Computed values

We ran DLPNO-CCSD(T)/CBS//B3LYP-D4 plus ωB97M-V/SMD solvation on Si–O scission in Si(OH)3-OH(aq) by HF + H3O⁺ (1 M pre-complexed etchant, +3 explicit H2O, associative route, alternative to the lowest route found) (remark: this method missed its lab check) and found that its maximum Gibbs energy rise from the reactants or any minimum to a later transition state at 25 °C is 69.9 kJ/mol. We ran BEEF-vdW on rev-vdW-DF2 geometries on an ordered monolayer of the thiol C11H25NS (R-SH → RS* + H*, R = 11-aminoundecyl, H* on a surface anion) on alpha-phase Al2O3 with a clean exposed (0001) plane (remark: this kind of calculation missed its lab check) and found that its grafting density giving the lowest per-molecule energy (of 2.56, 3.41 and 5.11) is 3.41 molecules/nm². When the second transition state in the aqueous cleavage of the B-O bond of B(OH)2-OSi(OH)3 (a cluster model of borosilicate glass) by F⁻ (3 further explicit waters, etchant at 1 mol/L, associative path; at this point: B-O breaks) is calculated with ωB97M-V/SMD//B3LYP-D4, the B(central)–O(leaving) Wiberg index is 0.17, the intrinsic atomic orbital partial charge on the central boron atom is 0.98 e and the intrinsic atomic orbital (IAO) charge of the departing oxygen is -1.03 e. When the reaction O-H* + MoOCl4 → O-MoOCl3* + HCl at a full inhibitor layer of ethanol (bound by EtOH + OH* → C2H5O* + H2O; 3.4 per nm²), less one molecule per cell, on OH-terminated amorphous SiO2 (4.1 OH nm⁻²) (1.45 nm² surface unit cell) is calculated with optB88-vdW//r2SCAN+rVV10 (remark: not checked against measurements; one patch of a glass that a learned potential made; the slab has a lower form), the reaction energy from the separated reactants to the adsorbed products is -0.48 eV. When F at an interstitial site in monoclinic hafnium(IV) oxide (space group P2_1/c) (M_tot = 2 μ_B at q = +1, M_tot = 1 μ_B at q = 0, metastable state at q = 0) is calculated with HISS (remark: the same atoms are lower as another defect; this method missed its lab check), the ε(+1/0) − Ev is 1.11 eV and the Ec − ε(+1/0) is 5.47 eV. We ran harmonic transition-state theory on RPBE//rev-vdW-DF2 on the bond scission of adsorbed C2H4 that gives CH2CH* and H* on nickel (111) and found that its log10 of the forward rate constant in s⁻¹ at 200 °C is 6.9, its log10 of the forward rate constant in s⁻¹ at 300 °C is 7.9, its log10 of the forward rate constant in s⁻¹ at 400 °C is 8.7, its base-10 logarithm of the per-site reverse rate constant in s⁻¹ at 300 °C and unit coverages is 8.4 and its log10 of the reaction probability per incident gas molecule at 300 °C is -6.6. We ran transition-state theory on optB88-vdW//r2SCAN+rVV10 on the reaction phenol → OPh* + H* (by O-H scission) on bare Ru(0001) surface (lateral cell area 1.01 nm², under 10 Pa of gas) (remark: r2SCAN+rVV10 missed its lab check on sticking probabilities) and found that its Arrhenius activation energy at 250 °C, relative to the adsorbed state is 0.23 eV, its decadic logarithm of the rate coefficient in s⁻¹ for reaction out of the adsorbed state at 250 °C is 10.6, its log kb (base 10, backward reaction, s⁻¹) at 250 °C is 2.7 and its lg of the reactive collision probability at the surface at 250 °C is 0.0. When the reaction SiHF* → SiF* + H* on Mo(110) is calculated with harmonic transition-state theory on rev-vdW-DF2 (remark: this method missed its lab check on barriers), the log10 of the forward rate constant in s⁻¹ at 200 °C is 11.7, the log10 of the forward rate constant in s⁻¹ at 300 °C is 11.9, the log10 of the forward rate constant in s⁻¹ at 400 °C is 12.1 and the base-10 logarithm of the per-site reverse rate constant in s⁻¹ at 300 °C and unit coverages is 8.4. When H on N's site in wurtzite AlN (space group P63mc) (charge -1, 1 unpaired electron, H relaxed off the site, like an interstitial beside a vacancy) is calculated with r2SCAN + T-matrix (remark: not checked against measurements; the defect's scattering is probably a little low; a weak resonance can come from the cell's size; leaves out scattering by the defect's spin or reorientation; the change in the bonds probably reaches beyond the atoms calculated), the phonon-scattering resonance frequency f_res is 3.0 THz. We ran DFT-r2SCAN on an In atom (neighbours O at 2.08, 2.12, 2.19, 2.21, 2.37 and 2.61 Å; nearest metal Zn at 2.96 Å; 5.15 Å from the defect) at an O vacancy (charge +1; the missing O was bonded to 3 In and 1 Zn; nearest metals In at 2.1 Å, In at 2.5 Å, Zn at 2.6 Å, In at 2.9 Å and Zn at 3.4 Å) in amorphous In-Zn oxide (In:Zn = 1:1) (remark: not checked against measurements; a learned potential made the glass; it may ionize in a larger cell; this method's Ga and In couplings were 30 to 70% too small in two measured radicals; the isotropic part lacks core polarization; this form is never the stable one in HSE06) and found that its ¹¹⁵In isotropic hyperfine coupling constant is 197 MHz, its principal ¹¹⁵In hyperfine coupling constant of least magnitude is 192 MHz, its A_mid(¹¹⁵In) (hyperfine principal value of intermediate magnitude) is 192 MHz and its largest-magnitude eigenvalue of the In-115 hyperfine matrix is 207 MHz. We ran r2SCAN+rVV10 on the etch step F2(g) → F (on a further Si) + F (on its neighbour Si and a further Si), with the surface's Si-Si parted (the first reaction of F2 near the Si-Si back bond of (*Si)3SiF) on Si(111) with a full layer of F, one on each top Si atom (surface unit cell of 1.15 nm²) (remark: not checked against measurements) and found that its E_ads before reaction (negative = bound) is -0.12 eV and its product energy with respect to the separated reactants is -5.71 eV. When bis(acetylacetonato)dicarbonylruthenium adsorbed on (0001) surface of β-Si3N4 with 6.0 OH and 6.0 NH groups per square nanometre (lateral cell area 1.50 nm², under 10 Pa of gas) is calculated with transition-state theory on rev-vdW-DF2//r2SCAN+rVV10 (remark: not checked against measurements; the slab has a lower form), the log10 of the equilibrium site occupancy (fraction of sites) by the intact molecule at 250 °C, neglecting reactions is -9.4. When molecular O2 trapped interstitially in an amorphous In/Ga/Zn oxide, In:Ga:Zn = 4:1:1 (site bordering a void, geometry at charge 0: spin-triplet O2, both O atoms without metal bonds) is calculated with HSE06 (relaxed in HSE06) (remark: a learned potential made the glass; not checked against measurements, and a related check on crystals missed; one site in one model), the Ec − ε(0/−2) is 0.80 eV, the Ec − ε(0/−1) is 0.82 eV and the Ec − ε(−1/−2) is 0.78 eV. When [Ni(C2H2N3)(H2O)5]+ in water (octahedral, triplet, ligand bound by 1 ring N; ligand, in any protonation state: 1,2,3-triazole) is calculated with B3LYP-D4/C-PCM with no outer waters, the maximum harmonic vibrational wavenumber is 3825 cm⁻¹. We ran DFT (LDA) on (Sr, Zr)-codoped w-GaN with Sr on 4.17% and Zr on 4.17% of cation sites (fully relaxed Ga44Sr2Zr2N48 supercell, one special quasi-random structure) (remark: not checked against measurements) and found that its cell length a is 3.203 Å and its cell length c is 5.179 Å. When gaseous Zr(OMe)⁺ (triplet, cation of: methoxozirconium) is calculated with ωB97M-V//ωB97X-D3(BJ) (remark: the singlet is spin-contaminated, so the true gap is probably about twice this), the E(singlet) − E(triplet) is 0.17 eV.